First-principles data

Sb4Se3Te3 (C2/m) / PET-OMat-S (machine-learned potential) (remark: without LO-TO splitting) / highest zone-center phonon 185 cm⁻¹
WMoS2Te2 (Cm) / rVV10 (remark: without LO-TO splitting) / highest zone-center phonon 375 cm⁻¹
FeCu3 (P4/mmm) / SevenNet-l3i5 (machine-learned potential) (remark: without LO-TO splitting) / highest zone-center phonon 271 cm⁻¹
NbV2Si6 (C222) / PET-OMAD-S (machine-learned potential) (remark: without LO-TO splitting) / highest zone-center phonon 425 cm⁻¹
PdNiSi2 (Pmn2_1) / DFT (PBEsol) (remark: without LO-TO splitting) / highest zone-center phonon 436 cm⁻¹
Y2ScInN4 (Cm) / MACE-MPA-0 (machine-learned potential) (remark: without LO-TO splitting) / highest zone-center phonon 564 cm⁻¹
MoSiC2 (R3m) / DFT (PBE) (remark: without LO-TO splitting) / highest zone-center phonon 771 cm⁻¹
CoNiSe4 (P2/m) / DFT (PBEsol) (remark: without LO-TO splitting) / highest zone-center phonon 245 cm⁻¹
ordered Zr0.5Ti0.5Si (Pmn2_1) / PET-OMat-S (machine-learned potential) (remark: without LO-TO splitting) / highest zone-center phonon 410 cm⁻¹
BeZnSTe (Cm) / DFT (PBEsol) (remark: without LO-TO splitting) / highest zone-center phonon 539 cm⁻¹
MnNiAlSi (F-43m) / DFT (PBE) (remark: without LO-TO splitting) / highest zone-center phonon 348 cm⁻¹
Ti2HfCN2 (Imm2) / PET-MAD-S 1.6 (machine-learned potential) (remark: without LO-TO splitting) / highest zone-center phonon 640 cm⁻¹
Zr3Ta2C5 (R-3m) / DFT (PBE) (remark: without LO-TO splitting) / highest zone-center phonon 655 cm⁻¹
IrCuAl4 (I422) / PET-OMat-S (machine-learned potential) (remark: without LO-TO splitting) / highest zone-center phonon 329 cm⁻¹
Mg2SnSiN4 (I-4) / MACE-MPA-0 (machine-learned potential) (remark: without LO-TO splitting) / highest zone-center phonon 700 cm⁻¹
RhCuF8 (Imm2) / DFT (LDA) (remark: without LO-TO splitting) / highest zone-center phonon 695 cm⁻¹